DFT results

compound  space group  theory  result
La6Rh3Ag  P21/m  r2SCAN  number of electrons in occupied 5d states per La atom 2.1; occupied La 5d band center relative to the Fermi level -1.88 eV; number of electrons in occupied 4f states per La atom 0.2; occupied La 4f band center relative to the Fermi level -2.15 eV; number of electrons in occupied 4d states per Rh atom 8.3; occupied Rh 4d band center relative to the Fermi level -2.75 eV
orthorhombic Ti5Ge4  Pnma  r2SCAN  number of electrons in occupied 3d states per Ti atom 3.0; occupied Ti 3d band center relative to the Fermi level -1.75 eV; number of electrons in occupied 4s states per Ge atom 1.4; occupied Ge 4s band center relative to the Fermi level -9.20 eV; number of electrons in occupied 4p states per Ge atom 3.1; occupied Ge 4p band center relative to the Fermi level -3.22 eV
Rb2Cd2InCl7  I4/mmm  r2SCAN+rVV10  number of electrons in occupied 5p states per In atom 0.6; number of electrons in occupied 3p states per Cl atom 5.7; VBM-referenced center of mass of the occupied Cl 3p partial DOS -1.53 eV
monoclinic Ba4U3O10  C2  r2SCAN+U  number of electrons in occupied 2p states per O atom 4.9; VBM-referenced center of mass of the occupied O 2p partial DOS -4.64 eV